In experiments on Se (phase not stated), the bulk modulus is 9.1 GPa (298 K, isothermal). With PBEsol, we obtain for Se (Pm-3m, no. 221) a compression modulus of 81 GPa.

Calculations on a Br atom occupying a Se lattice site (Br_Se) (3-fold site) in GeSc2Se2Te2 (R3m, no. 160) (site fraction 1/8) with PET-OMAD-S (machine-learned potential) (remark: doubtful: it includes the strain energy of another functional's geometry) yield a ΔE_sub of -0.28 eV.

With PBEsol, we obtain for a H atom occupying an O lattice site (H_O) (next to 2 Ta) in NbTaO5 (Pm, no. 6) (site fraction 1/20) a ΔE_sub of 3.84 eV.

Calculations on a neutral missing C atom (v_C) in Zr3CN2 (P-3m1, no. 164) (24-atom supercell, referenced to the pure elements) with PBE (remark: doubtful: it includes the strain energy of another functional's geometry) yield a ΔEf of 1.60 eV.